Calculated properties

magnesium zinc tungsten oxide (MgZnW2O8) [P2], under biaxial strain of +2% in the (001) plane, other dimensions fixed / GGA-PBE / direction-averaged hole mass mh (harmonic mean) 2.483 mₑ / energy relative to the unstrained structure 6.919 meV atom⁻¹ / average in-plane stress (σxx + σyy)/2 (tensile > 0) 4.933 GPa
α-quartz GeO2 [P3221], +1.5% biaxial strain in the (11-20) plane, other dimensions held / GGA-PBE (remark: doubtful) / direction-averaged hole mass mh (harmonic mean) 4.463 mₑ
rhombohedral barium metatitanate [R3m], under biaxial strain of +3% in the (0001) plane, other dimensions fixed / WC (remark: doubtful: the result may have an error that comes from the set-up or the analysis) / direction-averaged hole mass mh (harmonic mean) 1.360 mₑ
GeSi2 [Imma], at 6 GPa / GFN1-xTB (tight binding) (remark: doubtful: the gap is so narrow that the bands may be inverted) / direction-averaged hole mass mh (harmonic mean) 0.216 mₑ